Simulation summary

Task: estimate the r2SCAN result for InAlP2 (P-4m2) with Ge on 3.12% of the In sites (3.4×10²⁰ cm⁻³) (ordered alloy, periodic array of neutral dopants, at the undoped r2SCAN lattice, no spin-orbit coupling) (remark: not checked against measurements).
Answer: computed mean energy of the minority-spin impurity band in the gap (above the valence band edge) 1.82 eV, computed bottom of the minority-spin impurity band in the gap (above the valence band edge) 1.53 eV, computed top of the minority-spin impurity band in the gap (above the valence band edge) 1.93 eV, filling of the minority-spin impurity band in the gap 15 %, share on Ge of the minority-spin impurity band in the gap 25 % and share on Ge's neighbors of the minority-spin impurity band in the gap 36 %